Calculated properties

* c-In₂O₃, interstitial fluorine, charge state -1: DFT-PBEsol F self-force constant along the softest principal axis 4.8 eV/Å², middle eigenvalue of the on-site force-constant matrix of F 10.6 eV/Å², on-site spring constant k_max of fluorine in the direction of greatest stiffness 10.6 eV/Å²
* MgO, interstitial fluorine, charge state -1: DFT-HSE06 on-site IFC of F (isotropic) 21.3 eV/Å²
* cubic BAs [F-43m], F on As's site, neutral, F relaxed off the site: DFT-HSE06 (remark: from a small supercell, whose images affect the defect strongly) F self-force constant along the softest principal axis 2.9 eV/Å², middle eigenvalue of the on-site force-constant matrix of F 2.9 eV/Å², on-site spring constant k_max of fluorine in the direction of greatest stiffness 25.5 eV/Å²
* BN [F-43m], F on N's site, neutral: DFT-HSE06 (remark: from a small supercell, whose images affect the defect strongly; rough, as a distortion around the defect is nearly unstable) F self-force constant along the softest principal axis 4.3 eV/Å², middle eigenvalue of the on-site force-constant matrix of F 4.3 eV/Å², on-site spring constant k_max of fluorine in the direction of greatest stiffness 7.8 eV/Å²
* zinc-blende GaAs [F-43m], F on As's site, neutral, F relaxed off the site, like an interstitial beside a vacancy: DFT-r2SCAN F self-force constant along the softest principal axis 1.5 eV/Å², middle eigenvalue of the on-site force-constant matrix of F 2.6 eV/Å², on-site spring constant k_max of fluorine in the direction of greatest stiffness 6.6 eV/Å²
* GaN, interstitial fluorine, charge state -1: DFT-HSE06 F self-force constant along the softest principal axis 11.9 eV/Å², middle eigenvalue of the on-site force-constant matrix of F 15.8 eV/Å², on-site spring constant k_max of fluorine in the direction of greatest stiffness 15.8 eV/Å²
* rutile GeO₂, fluorine at the oxygen position, charge state +1: DFT-HSE06 F self-force constant along the softest principal axis 5.5 eV/Å², middle eigenvalue of the on-site force-constant matrix of F 8.7 eV/Å², on-site spring constant k_max of fluorine in the direction of greatest stiffness 13.9 eV/Å²
* alpha-Ga2O3 [R-3c], F on O's site, charge +1: DFT-HSE06 F self-force constant along the softest principal axis 4.7 eV/Å², middle eigenvalue of the on-site force-constant matrix of F 7.2 eV/Å², on-site spring constant k_max of fluorine in the direction of greatest stiffness 10.3 eV/Å²
* 4H-SiC, fluorine at the carbon position, 4H crystal, +1 charged defect, F relaxes away from the C h-site: DFT-r2SCAN F self-force constant along the softest principal axis 2.2 eV/Å², middle eigenvalue of the on-site force-constant matrix of F 8.4 eV/Å², on-site spring constant k_max of fluorine in the direction of greatest stiffness 11.3 eV/Å²
* Si, interstitial fluorine, charge state -1: DFT-HSE06 on-site IFC of F (isotropic) 2.4 eV/Å²
* GaSb, fluorine at the antimony position, neutral, F relaxed off-center, resembling a vacancy-interstitial pair: DFT-PBEsol (remark: from a small supercell, whose images affect the defect strongly; the host's gap nearly or wholly closes in this functional; sensitive to a small gap between the defect's levels) F self-force constant along the softest principal axis 1.1 eV/Å², middle eigenvalue of the on-site force-constant matrix of F 1.9 eV/Å², on-site spring constant k_max of fluorine in the direction of greatest stiffness 4.8 eV/Å²
* InAs, interstitial fluorine, charge state -1: DFT-PBEsol (remark: the host's gap nearly or wholly closes in this functional) on-site IFC of F (isotropic) 2.9 eV/Å²
* wurtzite ZnO [P63mc], interstitial F, charge -1: DFT-PBEsol F self-force constant along the softest principal axis 7.8 eV/Å², middle eigenvalue of the on-site force-constant matrix of F 11.3 eV/Å², on-site spring constant k_max of fluorine in the direction of greatest stiffness 11.3 eV/Å²
* GaInZnO₄ [R3m], interstitial fluorine, modeled as ordered, charge state q = -1: DFT-HSE06 (remark: its small supercell probably lowers the symmetry) F self-force constant along the softest principal axis 4.4 eV/Å², middle eigenvalue of the on-site force-constant matrix of F 21.5 eV/Å², on-site spring constant k_max of fluorine in the direction of greatest stiffness 21.7 eV/Å²
* zincblende GeSi [F4̄3m], interstitial fluorine, modeled as ordered, charge state q = -1: DFT-PBEsol F self-force constant along the softest principal axis 3.4 eV/Å², middle eigenvalue of the on-site force-constant matrix of F 3.4 eV/Å², on-site spring constant k_max of fluorine in the direction of greatest stiffness 4.5 eV/Å²
* zinc-blende AlP [F-43m], F on P's site, neutral, F relaxed off the site, like an interstitial beside a vacancy: DFT-r2SCAN F self-force constant along the softest principal axis 2.6 eV/Å², middle eigenvalue of the on-site force-constant matrix of F 3.4 eV/Å², on-site spring constant k_max of fluorine in the direction of greatest stiffness 11.3 eV/Å²
* Ge, interstitial fluorine, charge state -1: DFT-HSE06 on-site IFC of F (isotropic) 2.7 eV/Å²